- amorphous InGaZnO4 with a low mass density of 5.24 g cm⁻³, O atom (bonded to 3 In; 3.80 Å from the defect) at an O vacancy holding one H (charge +1; as H on metal; the missing O was bonded to 2 In and 1 Zn; nearest metals In at 2.0 Å, In at 2.1 Å, Zn at 2.2 Å, Zn at 3.1 Å and Ga at 3.2 Å): r²SCAN (remark: such values missed their lab check; a learned potential made the glass) oxygen-17 quadrupolar coupling C_Q 1.96 MHz, asymmetry parameter η of the electric field gradient tensor 0.68